Simulation summary

| Crystal | Space group | System | Theory | Density of electronic states g(E) within roughly 0.4 eV on either side of the Fermi level [states/eV per atom] |
|---|---|---|---|---|
| Mo1 S4 Sn1 | Pmmn, no. 59 | - | PBE+D3(BJ) | 0.371 |
| rock-salt YBi | - | neutral Y-site vacancy (V_{Y}), 32-atom simulation cell | r2SCAN+SOC | 0.244 |
| WC-type NbN | - | Ta-for-Nb substitution (Ta_{Nb}), dopant: Ta, 12.5% | DFT-LDA | 0.125 |
| Al1 Ge1 Si2 Ti2 | C2, no. 5 | - | SCAN | 0.516 |
| Ti2RuAl3 | I-4m2 | Ge substituting for Al (next to 6 Al and 6 Ti), 8.33% Ge | MS2 | 0.501 |
| ordered Ga₀.₂₅Al₀.₇₅As | C2/m, no. 12 | ε_biaxial = -1.2%, strain plane (11-20) | DFT (PBEsol) | 0.293 |
| S1 Se1 Ti1 | P-3m1, no. 164 | neutral Se antisite on the S site (Se_{S}), 24-atom simulation cell | DFT-LDA | 0.296 |
| Al2 B4 N3 P3 | Cm, no. 8 | - | DFT-LDA | 0.094 |
| ordered Hf₀.₅Ti₀.₅MoSi₂ | C2/m, no. 12 | neutral Mo antisite on the Ti site (Mo_{Ti}), 32-atom simulation cell | r2SCAN+D3(BJ)-ATM | 0.380 |
| ordered Sn₀.₁₂₅Ge₀.₇₅Si₀.₁₂₅ | P3m1, no. 156 | - | MS2 | 0.063 |
| Mo1 Se4 Ti1 | P-6m2, no. 187 | As-for-Se substitution (As_{Se}) (next to 3 Mo), dopant: As, 25% | RPBE | 0.630 |
| C49-TiSi₂ | - | Hf-for-Ti substitution (Hf_{Ti}), dopant: Hf, 25% | DFT (PBE) | 0.292 |